DFT results

ordered Sc$_3$Sn$_{0.5}$Si$_{0.5}$O (Fm-3m)
functional: DFT-HSE06
calculated band gap: 0.00 eV